Calculated properties

## Fe2Mn4V5 (I4/mmm)
DFT (r2SCAN) results
net magnetization: 0.37 μB per atom

## TaNiIn (F-43m)
DFT (r2SCAN) results
volume per atom: 17.5 Å3/atom

## AgS4Ta2 (P6_3/mmc)
r²SCAN+rVV10 results
G: 29 GPa
Young's modulus: 77 GPa

## KBiTe2 (R-3m)
r²SCAN+rVV10 results
ΔEf: -0.73 eV per atom

## PbSm2ZrO7 (P4122)
hybrid DFT (HSE06) results
remark: 4f levels left out
calculated minimum direct band gap: 3.36 eV

## Hf2NbWC4 (R-3m)
DFT (r2SCAN) results
G: 210 GPa
Young's modulus: 511 GPa

## Tl2OsO6 (P42/mnm)
DFT (r2SCAN) results
net magnetization: 0.00 μB per atom

## Cd2Cr3IrS8 (P4_332)
hybrid DFT (HSE06) results
calculated E_gap: 2.11 eV

## ordered W0.5Mo0.5O3 (Pc)
DFT (r2SCAN) results
calculated minimum direct band gap: 2.32 eV

## La5IrS4 (I4/m)
DFT (r2SCAN) results
volume per atom: 26.2 Å3/atom

## HfTi3C4 (Pm-3m)
DFT (r2SCAN) results
ρ_calc: 7.12 g/cm3
decomposition energy (negative if stable): 54 meV atom⁻¹
E_coh per atom: 7.31 eV per atom
Fermi-level density of states: 0.11 per eV per atom

## TaCu2Si2 (P-3m1)
DFT (r2SCAN) results
calculated E_gap: 0.00 eV